Computed values

gas-phase reaction Pd(mmp)2 → Pd(mmp) + mmp, mmp: 1-methoxy-2-methyl-2-propoxo; PBE0-D3(BJ); shortest Pd-O bond to the ligand that leaves, measured in the reactant before dissociation 1.971 Å; longest Pd–O distance to the leaving group in the reactant 2.042 Å; sum of Wiberg-Mayer bond orders to the leaving ligand 0.80; Bader fragment charge of the leaving ligand before dissociation -0.46 e; electronic dissociation energy to unrelaxed fragments 356 kJ mol⁻¹